DFT results

| formula | system | theory | remark | lowest-energy removal cost among the sites examined, any ligands taken off the surface [eV] |
|---|---|---|---|---|
| bixbyite-type Y2O3(111) with 9.3 HBr per nm² adsorbed on the clean surface | removal of one surface atom as YBr3(g), surface area of 1.94 nm² per cell | r2SCAN+rVV10 | not checked against measurements; a rebuilt layer, which a real surface needn't reach; an upper bound | 2.72 |